First-principles data

formula & case & method & remark & lower bound on the transition state's imaginary frequency [cm-1] \\
\hline
otherwise Cl-covered Si(001)-2×1 & reaction C2H2(g) → C2H2* (addition to dangling bonds; one C atom bonds to each site) at the two atoms of one dimer (bare Si and bare Si), 2.36 nm² cell & r2SCAN+rVV10 & so low a frequency is only rough & 81 \\
low-cristobalite SiO$_2$(101) carrying 4.9 single (Q³) SiOH groups per 100 Å² & reaction O-Ge(OEt)3* + Se(SiMe3)2 → O-Ge(OEt)2(Se(SiMe3))* + SiMe3(OEt) (ligand swap with a co-reactant; following O-H* + Ge(OEt)4 → O-Ge(OEt)3* + EtOH; the grafted Ge is bonded to one O of the surface), 1.63 nm² cell & r2SCAN+rVV10 & so low a frequency is only rough & 85 \\
H/Si$_{0.5}$Ge$_{0.5}$(100)-(2×1) at a coverage of one H on each dimer atom & etch step (*Si)Si(OH)3 + H2O(g) → *SiH + Si(OH)4(g) (H2O breaking the last Si-Si back bond; once the site has reacted with 2 H2O), at the Si that starts bonded to O at 1.63, O at 1.64, O at 1.64 and Si at 2.35 Å, whose 2.35 Å bond breaks, 1.22 nm² cell & r2SCAN+rVV10 & one random arrangement of the alloy; so low a frequency is only rough & 44 \\
β-Si3N4(0001) with 6.0 F and 6.0 NH per nm² & etch step (*N)2SiF2 + HF(g) + NH3(g) → (*N)SiF3 + *NH + NH3(g) (HF breaking the Si-N back bond, with NH3 as the proton's relay; once the site has reacted with 1 HF; the site also has a dative bond to *NH2), 1.50 nm² cell & r2SCAN+rVV10 & so low a frequency is only rough & 64 \\